{"compound": "V2Al3", "space_group": "C2/m", "system": "neutral Al vacancy (12-fold site), 30-atom cell, V-rich", "method": "MS-B86bl", "remark": "doubtful: it includes the strain energy of another functional's geometry", "formation enthalpy [eV]": 2.0}
{"compound": "Mg2Pt3Pd2", "space_group": "C2/m", "method": "r²SCAN", "near-Fermi-level density of states (DOS, window half-width ≈ 0.4 eV) [states/eV per atom]": 0.589}
{"compound": "MgMoF5", "space_group": "C2/c", "system": "neutral Mg-on-Mo antisite, 28-atom cell", "method": "AK13", "remark": "not the ground state", "net spin magnetisation per cell [Bohr magnetons]": 8, "largest local magnetic moment (spin contribution) [Bohr magnetons]": 2.732}
{"compound": "SnHgS2", "space_group": "No. 164", "system": "(11-20) slab, 5.4 Å thin film", "method": "HSE06", "CBM depth below vacuum [eV]": 4.1}
{"compound": "Ta3Nb3AsP5", "space_group": "No. 1", "system": "Ti on the Ta site (next to 4 As and 2 P), 1 out of 12", "method": "rev-vdW-DF2", "remark": "doubtful: it includes the strain energy of another functional's geometry", "ΔE_sub [eV]": -0.5}
{"compound": "Pt7Ag6", "space_group": "R-3m", "system": "(10-11) surface, 4.5 Å film", "method": "HISS", "remark": "doubtful: it includes the strain energy of another functional's geometry", "surface formation energy [J m⁻²]": 1.4}
{"compound": "HfSi2C3", "space_group": "No. 44", "system": "Lu on the Hf site, 1 out of 9", "method": "r²SCAN", "cell length a [angstrom]": 3.212, "unit-cell parameter b [angstrom]": 9.915, "unit cell dimension c [angstrom]": 4.542, "⟨dNN⟩ (dopant site, 4-fold coordination) [angstrom]": 2.271, "volume change per atom [%]": 0.312}
{"compound": "ScMnFe4", "space_group": "F-43m", "system": "Al substituting for Fe, 1 in 16", "method": "LDA", "remark": "doubtful: it includes the strain energy of another functional's geometry", "ΔE_sub [eV]": -0.9}
{"compound": "Mg3RhCu2", "space_group": "No. 123", "method": "HSE06", "remark": "doubtful: it includes the strain energy of another functional's geometry", "ΔEf [eV atom⁻¹]": -0.3}
{"compound": "Cu7GaAl4", "space_group": "No. 2", "system": "(001) slab, 6.3 Å thin film", "method": "PET-OMat-S (machine-learned potential)", "surface formation energy [J m⁻²]": 1.0}
{"compound": "Ni7Al", "space_group": "No. 225", "system": "Zn on the Al site, 1 out of 4", "method": "LDA", "near-Fermi-level density of states (DOS, window half-width ≈ 0.4 eV) [states/eV per atom]": 1.378, "spin polarization near EF [%]": -32.43, "net spin magnetisation per cell [Bohr magnetons]": 10.43, "largest local magnetic moment (spin contribution) [Bohr magnetons]": 0.408}
{"compound": "TaIr3", "space_group": "No. 166", "system": "(0001) slab, 17.8 Å thin film", "method": "rev-vdW-DF2", "remark": "doubtful: it includes the strain energy of another functional's geometry", "surface formation energy [J m⁻²]": 3.0}
{"compound": "MgCd5S2Te4", "space_group": "Cm", "system": "neutral Mg interstitial, 24-atom cell, from the pure elements", "method": "LDA", "remark": "doubtful: it includes the strain energy of another functional's geometry", "formation enthalpy [eV]": 0.5}
{"compound": "SrMgCu10", "space_group": "Pmmm", "system": "neutral Cu vacancy (site 3 of 5), 24-atom cell", "method": "GGA-PBEsol", "near-Fermi-level density of states (DOS, window half-width ≈ 0.4 eV) [states/eV per atom]": 0.339}
{"compound": "MgCu3Zn2", "space_group": "No. 194", "system": "(10-10) slab, 7.2 Å thin film", "method": "WC", "near-Fermi-level density of states (DOS, window half-width ≈ 0.2 eV) [states/eV per atom]": 0.265}
{"compound": "SrCaSi4", "space_group": "No. 164", "system": "(11-20) slab, 3.9 Å thin film", "method": "PET-OMat-S (machine-learned potential)", "remark": "doubtful", "surface formation energy [J m⁻²]": 0.8}
{"compound": "Au3Ag12Cu", "space_group": "P4/mmm", "system": "Pb substituting for Ag (site 1 of 5), 1 in 24", "method": "HSE06", "near-Fermi-level density of states (DOS, window half-width ≈ 0.4 eV) [states/eV per atom]": 0.263}
{"compound": "BaPt2As", "space_group": "No. 122", "system": "(110) slab, 5.5 Å thin film", "method": "r²SCAN", "surface formation energy [J m⁻²]": 0.9}
{"compound": "chalcopyrite ZGP", "system": "Rh on the Ge site, 1 out of 10", "method": "PBEsol+SOC", "remark": "doubtful: the moment doesn't fit the electron count, so bands are partly filled on this k-mesh", "net spin magnetisation per cell [Bohr magnetons]": 0.550, "largest local magnetic moment (spin contribution) [Bohr magnetons]": 0.168, "magnitude of the largest atomic orbital magnetic moment [Bohr magnetons]": 0.012}
{"compound": "TeAsI", "space_group": "No. 11", "system": "two-dimensional (2D) nanosheet, 4-layer", "method": "rMS-RPBEl", "CBM depth below vacuum [eV]": 4.2}
{"compound": "SrAuZn2Sn", "space_group": "No. 107", "system": "neutral Sr vacancy defect, 25-atom simulation cell", "method": "r2SCAN+D3(BJ)+SOC", "near-Fermi-level density of states (DOS, window half-width ≈ 0.4 eV) [states/eV per atom]": 0.376}
{"compound": "Ir3Zn2", "space_group": "No. 166", "system": "(10-11) slab, 7.1 Å thin film", "method": "SOGGA", "remark": "doubtful: it includes the strain energy of another functional's geometry", "surface formation energy [J m⁻²]": 2.6}
{"compound": "CaHgO2", "space_group": "No. 166", "system": "(11-20) slab, 7.1 Å thin film", "method": "HSE12", "calculated Eg [eV]": 4.4}
{"compound": "SrRuPF", "space_group": "No. 129", "system": "(100) slab, 14.0 Å thin film", "method": "r2SCAN+SOC", "work function Φ [eV]": 3.5}